{"formula": "unpassivated MgO(100) surface", "case": "top Mg atom (originally bonded to 5 O) carrying 2 Cl and 1 NH3 (the surface has 2 H on its O atoms), 1.41 nm² surface cell", "xc": "r2SCAN+rVV10", "remark": "a state may be metastable", "Bader charge of the Mg atom [e]": 1.74, "total Bader charge of the ligands [e]": -1.70, "outward displacement of the Mg atom [Å]": 1.17, "length of the Mg atom's shortest bond to the surface [Å]": 2.02, "number of the Mg atom's remaining bonds to the surface": 2}
{"formula": "orthorhombic Ta3N5", "case": "magnesium-on-tantalum substitution, 8f site, 6-fold N coordination, ⟨d⟩ = 2.09 Å", "xc": "r2SCAN", "remark": "this charge state isn't settled", "Bader charge of the Mg atom (defect charge +1) [e]": 1.73, "Bader charge of the Mg atom (defect charge 0) [e]": 1.73, "Bader charge of the Mg atom (defect charge -3) [e]": 1.73}
{"formula": "Si2CN4", "sg": "Aea2, no. 41", "case": "magnesium interstitial", "xc": "r2SCAN", "remark": "this charge state isn't settled", "Bader charge of the Mg atom (defect charge +2) [e]": 1.75, "Bader charge of the Mg atom (defect charge +1) [e]": 1.74, "Bader charge of the Mg atom (defect charge -1) [e]": 1.72, "Bader charge of the Mg atom (defect charge -2) [e]": 1.69, "Bader charge of the Mg atom (defect charge -4) [e]": 1.68}
{"formula": "B-Nb2O5", "case": "magnesium-on-niobium substitution", "xc": "r2SCAN", "Bader charge of the Mg atom (defect charge -1) [e]": 1.77, "Bader charge of the Mg atom (defect charge -3) [e]": 1.77}